Computed values

αII-vanadyl phosphate
functional: the RPA on parting layers (on PBEsol's orbitals, with r2SCAN+D4's spacing and relaxation)
RPA interlayer binding energy: 20.1 meV/Å^2

Ca3SiO5 (tricalcium silicate) (P4/nmm)
functional: r2SCAN+U ΔSCF, scaled to measurement
estimated lowest 4f→5d absorption energy of Ce³⁺: 3.11 eV